Within r2SCAN+rVV10, fcc Rh(100)/cubic PbSe(100) (remark: this method failed a lab check: work of separation) is found to have a work of separation of 2.54 J/m^2.